{"compound": "Ti₆O", "space_group": "P-31m, No. 162", "method": "r2SCAN+rVV10", "crystal elongation from the Wulff construction": 1.04, "particle flatness (Wulff model)": 1, "fraction of the Wulff shape covered by the predominant {hkl} family [%]": 32, "⟨γ⟩_Wulff [J/m²]": 2.36, "formation energy of a 5 nm nanoparticle [eV atom⁻¹]": -0.613, "Wulff shape sphericity Ψ": 0.95}
{"compound": "Ba2HfTiO6", "space_group": "Fm-3m", "method": "hybrid DFT (HSE06)", "computed band gap [eV]": 4.03, "measured": "BaHf0.5Ti0.5O3 (alloy, amorphous): optical gap = 4.6 eV (film, spectroscopic ellipsometry)"}
{"compound": "Sn₆In₅", "space_group": "C2/m, No. 12", "system": "(011) surface", "method": "RPBE", "vacuum work function [eV]": 3.84}
{"compound": "Na₃OBr", "space_group": "Pm-3m, No. 221", "method": "DFT (r2SCAN)", "E_f [eV atom⁻¹]": -1.56}